Task: estimate the r2SCAN result for Zr6AuIn (space group F4132).
Answer: net magnetization 0.00 μB/atom

Q: What does r2SCAN give for RbNi2F6 (space group Fd-3m)?
A: The net magnetization is 0.33 μB/atom.

Task: estimate the r2SCAN result for Ba$_3$Sr$_2$In$_2$Se$_6$ (space group R$\bar{3}$m, #166).
Answer: net magnetization 0.00 μB/atom

Q: What does HSE06 give for NaSr$_2$Zr$_2$TaN$_6$ (space group C2/m, #12)?
A: The net magnetization is 0.00 μB/atom.

Q: What does r2SCAN give for TlTaO$_2$F$_2$ (space group P2$_1$/c, #14)?
A: The net magnetization is 0.00 μB/atom.

Task: estimate the r2SCAN+rVV10 result for CsDySb$_2$Te$_5$ (space group Pnma, #62) (remark: 4f moments left out).
Answer: net magnetization 0.00 μB/atom

Q: What does PBEsol give for ordered ScRh$_2$In$_{0.5}$Al$_{0.5}$ (space group P4/mmm, #123)?
A: The net magnetization is 0.00 μB/atom.

Q: What does HSEsol give for YTa$_2$O$_5$N (space group Pna2$_1$, #33)?
A: The net magnetization is 0.00 μB/atom.